First-principles data

Ca on Zr's site next to F on O's site in monoclinic ZrO2 (space group P21/c) (charge 0, spin 1/2, on the O site with 3 Zr at a mean 2.09 Å, about C1 symmetry, nucleus: Ca with 1 F at 2.23 Å and 6 O at 2.26 to 2.40 Å, part of the defect, 2.36 Å from the atom with the most spin) was studied in r²SCAN on HSE06 geometries (remark: this charge is never the stable one; the isotropic part lacks core polarization), where its isotropic hyperfine coupling constant a_iso of ⁴³Ca equals -10.3 MHz and its anisotropic ⁴³Ca hyperfine constant b (A∥ = a + 2b) equals -2.57 MHz. the aqueous-phase hydrolysis of the Si-N linkage by water in the SiF3-NHBH2 cluster representing SiBN (microsolvated by 3 additional waters, in pure water, associative channel) was studied in ωB97M-V/SMD//B3LYP-D4 (remark: this method missed its lab check), where its ΔEel(separated reactants → reactant complex) equals -21.2 kJ mol⁻¹, its ΔE_elec of the first intermediate (adduct) vs. separated reactants equals -42.9 kJ mol⁻¹, its relative electronic energy of TS2 (3 H transfers, separated reactants as zero) equals 10.4 kJ mol⁻¹, its electronic energy ΔE of intermediate 2 (adduct) referenced to the free reactants equals -31.3 kJ mol⁻¹, its electronic energy change from the separated reactants to transition state 3 (Si-N bond dissociation) equals -31.4 kJ mol⁻¹ and its electronic energy ΔE of the product complex referenced to the free reactants equals -68.9 kJ mol⁻¹. the fragmentation of adsorbed CH3N(CH)CH2 into CH3NCH2 and CH adspecies on Al-terminated Ni2Al3(10-11) was studied in rev-vdW-DF2 (remark: not checked against measurements), where its reaction energy with each species adsorbed separately equals -1.40 eV. Within transition-state theory on r²SCAN+rVV10, the reaction Si-O + H2S → Si-SH + H-O of one molecule with one Si-O bond in amorphous SiO2 (OH/Si = 1/6, modeled as Si36O75H6) (one representative site, d(Si–O) = 1.61 Å, ∠Si–O–Si = 150°, attacked Si bound to 4 O, leaving O to 2 Si) (remark: not checked against measurements; the glass is a bond-switching model; no tunnelling or back reaction) is found to have a log10(A/s⁻¹) at 900 °C (ZPE term included in A) of 10.6. Within r²SCAN+rVV10, Zr(NEtMe)4 adsorbed on bare In0.5Ga0.5As(110) (molecular adsorption, coverage 0.51 nm⁻²) (remark: this method missed its lab check; the alloy is an ordered stand-in) is found to have an Ead (negative values indicate attraction to the surface) of -2.05 eV. Within LAK with a full core hole on r²SCAN geometries, an O atom (neighbours Ga at 1.86 Å (which has 4 O), Zn at 1.95 Å (4 O), Zn at 1.97 Å (4 O)) in a-InGaZnO (In:Ga:Zn = 2:2:1) (quenched, defect-free, sample ID 5, 1 eV broadening applied, energy calibrant: measured ZnO peak) (remark: such values missed their lab check; a learned potential made the glass) is found to have an E_onset (O K-edge, σ = 0.25 Mb) of 532.25 eV, an O K-edge absorption centroid position in the 528–548 eV window of 538.40 eV, an O K-edge XANES peak energy (peak 1 of 2) of 535.5 eV and a photon energy of O K-edge absorption peak 2 of 2 of 538.9 eV. Within r²SCAN, Ge on Si's site near the interface of HfO2/SiO2 on Si(001) (1.2 Å into the amorphous SiO2 from interface 2, the first interface of SiO2 with HfO2, at a site bonded to 4 O, Fermi level at the VBM of Si, against Ge and Si) (remark: one site in one model; not checked against measurements) is found to have a defect formation energy in charge state 0 of 3.74 eV. Within ωB97M-V//r²SCAN+rVV10, the reaction Sn* + 4 F* + 3 CH3SH(g) → Sn vacancy + SnF(SCH3)3(g) + 3 HF(g) at a top Sn atom (originally bonded to 5 O and 1 F) on fluorinated rutile SnO2 (110) facet with 9.3 × 10¹⁴ F atoms/cm² (1.29 nm² supercell) (remark: r2SCAN+rVV10 missed its lab check on which materials etch; sensitive to the slab's thickness) is found to have an overall reaction energy per removed atom of 5.37 eV. Within HSE06, hafnium substituting for aluminum in rhombohedral AlLaO3 (space group R-3c) (lowest-energy structure taken separately for each charge) (remark: rough, as the host's stress is far from linear; not checked against measurements) is found to have a V_rel (q = +1, EF = VBM) of 16.1 Å³, a V_rel (q = +1, EF = CBM) of 14.6 Å³, a linear strain dependence of the formation energy under in-plane biaxial tension on (001), defect charge +1, Fermi level pinned at the valence band edge of -331 meV/% and a rate of change of formation energy with axial tensile strain, stress applied along [100] only, charge +1, electron chemical potential at the valence band maximum of -73 meV/%. A Si atom (bonded to 1 F at 1.60 Å and 3 C at 1.88 Å; bonded to the added F; 0.8 Å into the 4H-SiC from the interface at the Si face (0001) of 4H-SiC) at a Si dangling bond (backed by three C) with added F (charge 0; at the interface at the Si face (0001) of 4H-SiC) in a stack of nitrogen-containing SiO2 on the ±(0001) surfaces of 4H-SiC was studied in PBEsol ΔSCF on HSE06 geometries (remark: atoms' shifts narrowly missed their lab check; one small model of the interface; the frozen core made Si's shifts 12% too large in test molecules), where its Si 2p binding energy shift with respect to the average in the interior of defect-free 4H-SiC equals 0.78 eV, its initial-state Si 2p CLS vs. the mean line of the defect-free 4H-SiC interior equals 0.41 eV and its final-state (FS) part of the silicon 2p photoemission line shift from the interior average of the 4H-SiC in the absence of the defect equals 0.37 eV. Within r²SCAN molecular dynamics, the recoil ejection of Ga from the surface of reconstructed bare β-Ga2O3(010) (Ga bonded to 4 O atoms of the slab and 0.29 Å lower than the highest atom, initial velocity along the outward normal, 1.37 nm² supercell, T = 0 K) (remark: not checked against measurements; it probably comes clear as an ion, and the cost of making it neutral is counted) is found to have a recoil ejection threshold of 13.9 eV and a threshold recoil energy normalized to the frozen-atom removal energy of 1.24. The band of the Ga-O stretch of O bonded to Ga and Si (one mode per cell) at the reacting site before the step O-SiH2(NEt2)* + H2O → O-SiH2(OH)* + HNEt2 (earlier: SiH2(NEt2)2 binds at O-H and loses NEt2 as HNEt2) on a-InGaZnO4 with 6.9 surface OH sites per nm² (1.2 nm² surface cell) was studied in r²SCAN+rVV10 (remark: one small patch, and a learned potential made the glass), where its average length of the stretching bonds equals 1.807 Å, its longitudinal interatomic force constant (Cartesian IFC) of the bond equals 16.6 eV/Å² and its relative weight of the specified vibration in the band equals 59 %. Within ωB97M-V/C-PCM//B3LYP-D4 with no outer waters, the formation of [Cu(C6H8N3O2)(H2O)4]⁺ from [Cu(H2O)6]²⁺ and C6H8N3O2⁻ with release of 2 H2O in aqueous solution (ligand, in any protonation state: L-histidinate) (remark: the same calculation in ωB97M-V/SMD missed its lab check) is found to have a log10 of the stability constant at 25 °C of 24.9. the precursor complex in the gas-phase ligand metathesis of RuH2Cl2 with SiH4 giving RuH3Cl and SiH3Cl (S = 1) was studied in r²SCAN-D4//ωB97X-D3(BJ) (remark: not checked against measurements), where its relative enthalpy at 298 K (vs. separated reactants) equals -30.8 kJ mol⁻¹. An O atom (neighbours In at 2.07 Å (which has 5 O), In at 2.13 Å (6 O), In at 2.15 Å (6 O), In at 2.54 Å (4 O); 3.6 Å from the defect) at an O vacancy holding one H (charge -1; as H on metal; the missing O was bonded to 1 In and 2 Ga; nearest metals Ga at 1.7 Å, In at 1.8 Å, Ga at 2.1 Å, Ga at 3.0 Å and Ga at 3.5 Å) in a-InGaZnO (In:Ga:Zn = 2:3:1) was studied in r²SCAN (remark: such values missed their lab check; a learned potential made the glass; the structure isn't a minimum in HSE06; metals trap two of the electrons, and in HSE06 such forms are almost never as stable as charge +1; includes a lasting rearrangement of the glass), where its ¹⁷O C_Q equals 2.23 MHz and its ηQ equals 0.24. Within optB88-vdW//rev-vdW-DF2, the reaction Ir(EtCp)(cod)* → Ir(EtCp)* + cod* on Ir(111) precovered with 1.2 (EtCp) per nm² (1.61 nm² cell, cod: 1,5-cyclooctadiene) (remark: the same calculation in rev-vdW-DF2 missed its lab check on clean surfaces' barriers; a lower path, on which other bonds change too, may exist; DFT didn't follow the whole path; it binds differently on the clean surface; the clean surface's value is doubtful) is found to have a transition-state destabilisation relative to the clean surface, both energies referenced to the gas (positive = less stable) of 0.31 eV. Within optB88-vdW on rev-vdW-DF2 geometries, an ordered monolayer of the carboxylic acid C12H24O2 (R-COOH → RCOO* + ½ H2, R = undecyl) on pristine (111) facet of Ni (5.5 molecules/nm², 2 per cell) (remark: not checked against measurements) is found to have a grafting energy per molecule from the vapour onto the ungrafted surface (favourable when negative) of -2.18 eV. Within r²SCAN on HSE06 geometries, yttrium substituting for aluminum adjacent to an aluminum-site vacancy in AlN (charge 0, spin 3/2, about Cs symmetry, nucleus: Al with 4 N at 1.87 to 1.89 Å, 1.89 Å from the atom with the most spin, mean of 2 alike) (remark: the isotropic part lacks core polarization) is found to have an isotropic ²⁷Al HFCC of -8.45 MHz and a ²⁷Al dipolar hyperfine coupling b (A∥ = a_iso + 2b) of 0.35 MHz. Within r²SCAN-D4//ωB97X-D3(BJ), the gas-phase dissociative ionization e⁻ + PtCl2(PMe3) → PtCl2⁺ + PMe3 + 2 e⁻ (remark: not checked against measurements) is found to have an Eth (thermochemical, 0 K) of 13.39 eV. the transition state of the gas-phase silylation Ir(cod)Cp + SiH4 → Ir(SiH3)(cod) + CpH (singlet path, step 2 of 2; cod: 1,5-cyclooctadiene) was studied in ωB97X-D3(BJ), where its r_Ir–C (bond cleaved in the reaction) equals 2.09 Å, its iridium-carbon bond order from Mayer analysis for the bond that the reaction breaks equals 1.62, its r_H–Si (bond cleaved in the reaction) equals 2.56 Å, its hydrogen-silicon bond order from Mayer analysis for the bond that the reaction breaks equals 0.10, its separation of the iridium and silicon atoms between which the reaction forms a bond equals 2.40 Å and its iridium-silicon bond order from Mayer analysis for the bond that the reaction forms equals 0.82. the intermediate in the aqueous cleavage of the Si-Si bond of SiH2-Si on an edge of a ten-atom cage cut from silicon and capped with H, as on a (100) face (a cluster model of silicon) by water (helped by NH3) (3 further explicit waters, etchant at 1 mol/L, direct path with no adduct; at this point: with the bond broken and a new group on the center) was studied in B3LYP-D4/C-PCM, where its Si(central)–Si(leaving) bond length equals 4.196 Å, its interatomic distance between Si and O in the new bond equals 1.672 Å and its new bond–leaving group bond angle equals 44 °. Within rev-vdW-DF2//r²SCAN+rVV10, the ligand transfer Cl* + Hhfac → hfac* + HCl, which hands hfac to a top Hf atom (originally bonded to 4 O and 3 Cl) on Cl-covered monoclinic HfO2(-111), 9.2 Cl atoms/nm² (1.31 nm² supercell) (remark: not checked against measurements; a far lower form of the product probably exists; includes the strain of a crowded layer) is found to have an energy of the separated products relative to the separated reactants of 0.40 eV, a reaction energy before product desorption, relative to the separated reactants of 0.21 eV and a desorption energy of the gaseous reaction product of 0.19 eV. CH3OH on (CH3)3CN-precovered Mo(321) (3.0 (CH3)3CN/nm²) (supercell area of 1.67 nm²) was studied in r²SCAN+rVV10//rev-vdW-DF2 (remark: the same calculation in rev-vdW-DF2 missed its lab check on clean surfaces; the layer has a lower arrangement that the search missed; the search may have missed a lower arrangement of the layer; the clean surface's cell may differ in width), where its shift in adsorption energy vs. the clean surface (positive if weaker) equals 0.15 eV. The reaction SiH(NMe2)3 → SiH(NMe2)2* + NMe2* (dissociative adsorption) on bare Ge(100) surface with buckled (asymmetric) dimers ordered p(2×2) (1.28 nm² supercell) was studied in RPBE//r²SCAN+rVV10 (remark: r2SCAN+rVV10 missed its lab check on barriers; a higher saddle may lie on the way), where its activation barrier relative to the adsorbed state equals 0.71 eV, its ΔE‡ measured from the infinitely separated reactants equals 1.29 eV, its reverse barrier height Eb,rev equals 0.92 eV and its effective energy barrier (largest climb from any state to any later state on the path) equals 1.29 eV. Gold substituting for silicon in zinc-blende CSi (3C polytype, charge +1, spin 1, about C1 symmetry, nucleus: Au with 4 C at 2.10 to 2.12 Å, part of the defect, 2.12 Å from the atom with the most spin) was studied in r²SCAN on HSE06 geometries (remark: the ground state is unsure), where its atomic spin population (Voronoi partitioning) equals 0.364 electrons. An ordered monolayer of the phosphonic acid C8H19O3P (R-PO(OH)2 → RPO3H* + ½ H2, R = octyl) on pristine (111) facet of Rh (4.6 molecules/nm², 2 per cell) was studied in optB88-vdW on rev-vdW-DF2 geometries (remark: not checked against measurements), where its grafting energy per molecule from the vapour onto the ungrafted surface (favourable when negative) equals -2.46 eV. Within LAK with a full core hole on r²SCAN geometries, an O atom (neighbours Ga at 1.87 Å (which has 4 O), Zn at 1.99 Å (4 O), Zn at 2.14 Å (4 O), Ga at 2.14 Å (5 O)) in a-InGaZnO (In:Ga:Zn = 3:1:2) (quenched, defect-free, sample ID 5, 1 eV broadening applied, energy calibrant: measured ZnO peak) (remark: not checked against measurements; a learned potential made the glass) is found to have an absolute height of the 1st of 4 peaks in the oxygen K-edge absorption spectrum of 1.48 Mb, a peak absorption cross section at the oxygen K edge (2nd peak out of 4) of 1.13 Mb, a maximum cross-section of the 3rd of 4 peaks in the O K-edge absorption spectrum of 0.35 Mb and an O K-edge XAS peak cross-section (peak 4 of 4) of 0.38 Mb. An O atom (bonded to 3 Ga; 3.05 Å from the defect) at an O vacancy with one H 4.3 Å away (charge +1; as H on metal; the missing O was bonded to 1 In and 2 Ga; the metals nearest to the vacant site are Ga at 1.9 Å, In at 2.0 Å, Ga at 2.3 Å, In at 2.9 Å and Ga at 3.5 Å) in amorphous oxide of In and Ga in the atomic ratio 1:2 was studied in r²SCAN (remark: not checked against measurements; a learned potential made the glass; without the cell's charged background, about 0.2 eV higher per unit of positive charge; with the core hole its sign may differ), where its initial-state chemical shift of the O 1s binding energy from its mean in the defect-free film equals 0.55 eV and its ΔEB(O 1s, initial state) with respect to the same site in the defect-free cell equals 0.31 eV. Within r²SCAN, an O atom (bonded to 5 Zn; 2.47 Å from the defect) at an O vacancy (charge 0; the missing O was bonded to 4 Zn; nearest metals Zn at 1.6 Å, Zn at 1.7 Å, Zn at 1.9 Å, Zn at 2.4 Å and Zn at 3.1 Å) in amorphous Ga-Zn oxide (Ga:Zn = 1:5) (remark: such values missed their lab check; a learned potential made the glass) is found to have a ¹⁷O C_Q of 2.14 MHz and a ηQ of 0.31. a bilayer of GaSe-type Ga2SSe (S-Ga-Ga-Se from the bottom) on HfS2 in AbC AbbA stacking (sites labeled bottom to top, uppercase for anions and lowercase for cations, strained to the same lattice parameter) was studied in rev-vdW-DF2 (remark: not checked against measurements; sensitive to the choice of valence shells), where its perpendicular distance between facing atomic planes of neighbouring layers equals 3.001 Å. Cr on C's site in Si2CN4 (space group Aea2) was studied in HSE06 (remark: a charge may not be stable; the carriers may be the host's own; a further charge may be stable; this method missed its lab check), where its lowest stable net charge equals -4 e. Within rev-vdW-DF2//r²SCAN+rVV10, the reaction CoCp(CO)2 → Co(C5H5)(CO)* + CO* (dissociative adsorption) on bare Pt(111) (1.07 nm² cell) (remark: not checked against measurements; a structure isn't fully relaxed; its electronic state is in doubt) is found to have a reaction energy ΔE, separated reactants → product of -2.86 eV.